Relaxed structures from a DFT study of these cases:
- perovskite CaTiO3 with 2 Na for Ca and 2 Nb for Ti in 8 formula units; one quasi-random cell, stress-free
- perovskite NaNbO3; stress-free

They can include metastable forms, forms that only their symmetry keeps from distorting, and reference structures, such as a clean host or a free molecule. Many lattices were held, and may come from another functional. Learned potentials proposed many of the starting structures, and made any amorphous part.

A crystal, started in the perovskite structure (6 Ca, 2 Na, 2 Nb, 24 O and 6 Ti atoms), loosely relaxed in PBEsol with the lattice free:
40
Lattice="7.6727 -0.0536 -0.0077 -0.0536 7.6665 0.017 -0.0077 0.017 7.6421" pbc="T T T"
Ca 0.059 3.823 0.129
Ca 3.919 3.847 0.113
Na -0.01 7.504 0.109
Na 3.861 7.495 0.093
O 0.004 1.677 1.577
O 5.999 3.772 1.634
O 2.233 -0.007 1.689
O 3.813 5.414 1.759
Ti 1.78 1.94 1.926
Ti 5.662 5.784 1.919
Ti 1.86 5.862 1.898
Ti 5.67 1.95 1.964
O 1.618 3.794 2.228
O -0.021 5.977 2.181
O 3.856 2.174 2.294
O 5.476 7.626 2.261
Ca 3.663 0.136 3.734
Ca 7.447 -0.004 3.753
O 1.631 1.506 3.824
O 6.209 2.088 3.822
Ca 3.591 4.054 3.778
Ca 7.524 4.055 3.787
O 5.57 5.354 3.827
O 2.191 5.96 3.835
O 3.839 2.237 5.317
O 1.561 3.795 5.405
O 5.413 7.617 5.37
O 0.006 6.052 5.458
Nb 1.852 1.906 5.774
Nb 5.7 1.89 5.777
Ti 5.629 5.734 5.764
Ti 1.823 5.831 5.753
O 3.834 5.298 5.91
O 6.134 3.774 6.005
O 2.3 7.657 5.974
O -0.006 1.533 6.092
O 5.318 1.728 7.639
O 2.171 2.324 7.643
O 1.678 5.464 7.643
O 5.87 5.934 7.639

A crystal, started in the perovskite structure (6 Ca, 2 Na, 2 Nb, 24 O and 6 Ti atoms), loosely relaxed in PBEsol with the lattice free:
40
Lattice="7.65 0 0.0014 0 7.6514 -0.059 0.0014 -0.059 7.6618" pbc="T T T"
Na 3.8 7.484 0.082
Ca 3.802 3.806 0.239
O 3.847 1.772 1.515
O 1.669 -0.007 1.694
O 6.002 -0.014 1.702
O 0.006 5.423 1.702
Ti 1.9 5.79 1.784
Ti 5.717 5.775 1.802
Ti 1.843 1.938 1.903
Ti 5.653 1.899 1.879
O 3.83 5.932 2.072
O 2.162 3.802 2.187
O 5.509 3.797 2.198
O 0.027 2.075 2.324
Ca 7.626 0.007 3.534
Ca 7.63 4.036 3.599
O 2.325 1.617 3.815
O 5.358 1.599 3.82
Ca 3.807 3.685 3.821
O 1.661 6.025 3.793
O 6.004 6.012 3.798
Ca 3.805 7.412 3.868
O 0.008 1.449 5.412
O 1.551 3.788 5.376
O 6.122 3.785 5.389
O 3.846 5.424 5.359
Nb 1.904 1.848 5.741
Ti 1.827 5.732 5.671
Ti 5.68 5.67 5.659
Nb 5.723 1.83 5.761
O 2.313 -0.025 5.988
O 5.362 -0.033 6.005
O 3.834 2.385 5.987
O 0.016 5.946 5.991
Ca 7.635 4.015 7.47
Na 7.625 0.021 7.646
O 1.591 2.213 7.639
O 6.093 2.199 7.64
O 2.127 5.331 7.606
O 5.534 5.32 7.609

A crystal, started in the perovskite structure (6 Ca, 2 Na, 2 Nb, 24 O and 6 Ti atoms), relaxed in PBEsol with the lattice free:
40
Lattice="7.6859 0.0076 -0.0728 0.0075 7.6418 0.0013 -0.0728 0.0013 7.6513" pbc="T T T"
Ca 3.643 3.898 0.166
Ca 7.546 3.896 0.175
O 3.868 1.701 1.521
O 5.595 3.826 1.502
O 3.854 5.966 1.603
O 1.645 0.03 1.732
Ti 5.652 1.919 1.846
Ti 5.696 5.767 1.847
Ti 1.839 1.912 1.919
Ti 1.886 5.739 1.915
O 2.248 3.841 2.097
O 5.931 0.02 2.207
O 0.018 5.484 2.184
O 0.037 2.201 2.253
Ca 3.909 7.594 3.532
Ca 0.115 7.565 3.62
O 5.41 2.258 3.749
O 5.48 5.432 3.743
O 2.321 1.658 3.79
Ca 7.412 3.899 3.821
O 2.219 6.032 3.785
Ca 3.665 3.911 3.931
O -0.024 1.604 5.284
O 1.635 3.835 5.285
O 5.341 0.012 5.406
O -0.007 6.031 5.377
Nb 1.856 1.873 5.739
Nb 5.707 1.885 5.728
Ti 1.767 5.719 5.733
Ti 5.639 5.718 5.752
O 6.183 3.829 5.863
O 3.839 5.346 5.932
O 2.147 0.015 6
O 3.826 2.343 6.017
O 6.117 1.689 7.576
O 1.557 2.301 7.606
O 1.612 5.406 7.598
O 6.01 5.945 7.567
Na 0.021 7.535 7.623
Na 3.855 7.562 7.581

A crystal, started in the perovskite structure (6 Ca, 2 Na, 2 Nb, 24 O and 6 Ti atoms), relaxed in r2SCAN+rVV10 with the lattice free:
40
Lattice="7.685 0.0073 -0.0671 0.0073 7.647 0.0024 -0.0672 0.0024 7.6527" pbc="T T T"
Ca 3.646 3.903 0.165
Ca 7.553 3.9 0.179
O 3.867 1.692 1.515
O 5.59 3.826 1.512
O 3.852 5.968 1.607
O 1.637 0.026 1.721
Ti 5.653 1.918 1.848
Ti 5.705 5.777 1.843
Ti 1.843 1.922 1.92
Ti 1.886 5.763 1.899
O 2.235 3.838 2.1
O 5.928 0.018 2.208
O 0.015 5.489 2.183
O 0.035 2.193 2.256
Ca 3.911 7.598 3.542
Ca 0.114 7.575 3.622
O 2.316 1.653 3.794
O 5.409 2.25 3.753
Ca 7.425 3.901 3.821
O 5.485 5.446 3.753
O 2.211 6.037 3.791
Ca 3.672 3.917 3.923
O -0.02 1.602 5.29
O 1.638 3.839 5.299
O 5.339 0.014 5.418
O -0.004 6.044 5.393
Nb 1.86 1.87 5.749
Nb 5.71 1.885 5.74
Ti 1.777 5.729 5.73
Ti 5.646 5.727 5.752
O 6.181 3.832 5.873
O 3.844 5.359 5.941
O 2.164 0.017 6.019
O 3.83 2.344 6.026
O 6.13 1.681 7.583
O 1.553 2.3 7.61
O 1.615 5.414 7.605
O 6.013 5.961 7.577
Na 0.031 7.541 7.616
Na 3.878 7.555 7.584

A crystal, started in the perovskite structure (6 Ca, 2 Na, 2 Nb, 24 O and 6 Ti atoms), relaxed in LDA with the lattice free:
40
Lattice="7.5961 0.0074 -0.0796 0.0074 7.5676 0.0034 -0.0795 0.0035 7.574" pbc="T T T"
Ca 3.596 3.862 0.169
Ca 7.454 3.857 0.179
O 3.812 1.665 1.492
O 5.516 3.789 1.483
O 3.801 5.921 1.576
O 1.601 0.026 1.695
Ti 5.602 1.9 1.815
Ti 5.652 5.72 1.806
Ti 1.83 1.903 1.889
Ti 1.872 5.697 1.871
O 2.225 3.799 2.089
O 5.867 0.019 2.201
O 0.023 2.184 2.244
O 0.006 5.421 2.177
Ca 3.875 7.521 3.473
Ca 0.145 7.496 3.573
O 5.326 2.244 3.711
O 5.396 5.375 3.714
O 2.291 1.615 3.752
Ca 7.311 3.864 3.776
O 2.189 5.992 3.753
Ca 3.615 3.878 3.897
O -0.037 1.572 5.219
O 1.595 3.797 5.214
O -0.026 5.987 5.321
O 5.233 0.009 5.358
Nb 1.839 1.86 5.682
Nb 5.643 1.868 5.66
Ti 1.753 5.671 5.665
Ti 5.572 5.669 5.668
O 6.114 3.795 5.812
O 3.774 5.282 5.883
O 2.114 0.009 5.977
O 3.769 2.343 5.966
O 6.057 1.662 7.506
O 1.517 2.301 7.536
O 1.572 5.335 7.529
O 5.942 5.902 7.495
Na 0.031 7.459 7.514
Na 3.831 7.486 7.49
